Computed values

At the r2SCAN level, an O atom (bonded to 2 Ga and 2 Zn; to 1 In, 2 Ga and 1 Zn without the defect; 3.28 Å from the defect) at interstitial H (charge -1; as H on metal; nearest metals In at 1.8 Å, Ga at 2.7 Å, Zn at 2.8 Å, Ga at 3.1 Å and In at 3.3 Å) in low-density a-InGaZnO4 (ρ = 4.75 g/cm³) (remark: not checked against measurements; a learned potential made the glass; usually not the lowest form at this charge; without the cell's charged background, about 0.2 eV higher per unit of positive charge; with the core hole its sign may differ) shows an initial-state O 1s binding-energy shift (relative to its element's mean in the defect-free film) of 0.49 eV and an initial-state O 1s binding-energy shift (relative to the same atom without the defect) of -0.15 eV.